Compound, Symmetry, Case, Method, Remark, Result
diamond cubic Si, Fd-3m, As on Si's site next to Sb on Si's site, HSE06, -, transition level above valence band (+2/+1) 0.79 eV; transition level below conduction band (+2/+1) 0.36 eV; transition level above valence band (+1/0) 0.84 eV; transition level below conduction band (+1/0) 0.30 eV
lithium hexachloroniobate, R-3, V_Cl defect, HSE06, "further charges may be stable; The perfect crystal gains by a distortion that a defect or a carrier set off in another calculation, so it is probably unstable at 0 K, and these numbers are for the undistorted form", transition level above valence band (+1/0) 2.59 eV; transition level below conduction band (+1/0) 0.54 eV
hafnium zirconate, Pc, "(W_Hf + H_i) complex, compositionally ordered alloy", PBE0, some electrons of W_Hf–H_i(-3) may be the host's own, transition level above valence band (-2/-3) 5.32 eV
B4 zinc monoxide, -, (In_Zn + V_O) complex, HSE06, -, transition level above valence band (+3/+1) 0.70 eV; transition level below conduction band (+3/+1) 1.83 eV
Cd4SeS3, R3m, "Li on Cd's site, site 3a at 0 0 0.75", r²SCAN+rVV10 with HSE06 band edges, -, transition level above valence band (0/-1) 0.13 eV; transition level below conduction band (0/-1) 1.58 eV
CaTi2O5, Pbam, interstitial Ca, r²SCAN with HSE06 band edges, further charges may be stable, transition level above valence band (+2/+1) 3.59 eV; transition level below conduction band (+2/+1) 0.70 eV
Mg2GeO4, Imma, "O vacancy, site 8i at 0.22 0.25 0.0", r²SCAN with HSE06 band edges, -, transition level above valence band (+2/+1) 3.08 eV; transition level below conduction band (+2/+1) 1.85 eV; transition level above valence band (+1/0) 3.18 eV; transition level below conduction band (+1/0) 1.75 eV
monoclinic gallium sesquioxide, -, (Cl_O + Sn_Ga) complex, r2SCAN, at or just beyond a band edge in HSE06, transition level above valence band (+2/0) 3.32 eV